Calculations on KAsF6 (space group Fm-3m, No. 225) with PBE0 yield a formation energy of -2.55 eV per atom.
With r²SCAN, we obtain for MgAlB2 (space group R3m, No. 160) a formation energy of -0.09 eV per atom.
With GGA-PBEsol, we obtain for Na2BeC4 (space group P42/nmc, No. 137) a formation energy of 0.33 eV per atom.
Calculations on VMnP4 (space group Cm, No. 8) with r²SCAN yield a formation energy of -0.47 eV per atom.
With r2SCAN+rVV10, we obtain for La2O(CN2)2 (space group C2/c, No. 15) a formation energy of -1.47 eV per atom.
Calculations on ZrCrP (space group I4/mmm, No. 139) with r²SCAN yield a formation energy of -0.98 eV per atom.
With r²SCAN, we obtain for Nb2Mo3O14 (space group Cm, No. 8) a formation energy of -2.34 eV per atom.
Calculations on Sr3GaN3 (space group P63/m, No. 176) with r2SCAN+rVV10 yield a formation energy of -0.86 eV per atom.
Calculations on ThCr2Si2-type BaZn2As2 with r2SCAN+rVV10 yield a formation energy of -0.82 eV per atom.
With GGA-PBE, we obtain for Lu4Nb2O11 (space group P2, No. 3) a formation energy of -3.14 eV per atom.
Calculations on Ta5W3 (space group P4/mmm, No. 123) with r²SCAN yield a formation energy of -0.09 eV per atom.
With r2SCAN+rVV10, we obtain for NiPS3 (space group C2/m, No. 12) a formation energy of -0.43 eV per atom.
With r2SCAN+rVV10, we obtain for GeBr2 (space group Pmn21, No. 31) a formation energy of -0.53 eV per atom.
Calculations on Na5Li3Ti2S8 (space group C2/c) with r2SCANh yield a formation energy of -1.54 eV per atom.
Calculations on EuAgAs (space group P63/mmc, No. 194) with r²SCAN yield a formation energy of -0.91 eV per atom.
Calculations on Na3YBr6 (space group P-31m) with GGA-PBE yield a formation energy of -1.72 eV per atom.
Calculations on K2Co3Se4 (space group Ibam, No. 72) with r²SCAN yield a formation energy of -0.72 eV per atom.
With GGA-PBE, we obtain for LaCu5S4 (space group P2/c, No. 13) a formation energy of -0.66 eV per atom.
Calculations on InSbS3 (space group Pnma, No. 62) with r2SCAN+rVV10 yield a formation energy of -0.56 eV per atom.
Calculations on CsTcH8 (space group R3m, No. 160) with r²SCAN yield a formation energy of -0.12 eV per atom.
With r²SCAN, we obtain for Ba5Ge2Bi (space group I4/mcm, No. 140) a formation energy of -0.83 eV per atom.
Calculations on CsCo4GaSe6 (space group F222, No. 22) with r²SCAN yield a formation energy of -0.51 eV per atom.
With r²SCAN, we obtain for Re5Os3Pd4 (space group R3m, No. 160) a formation energy of -0.05 eV per atom.
With GGA-PBE, we obtain for Li6NH3 (space group R-3, No. 148) a formation energy of -0.34 eV per atom.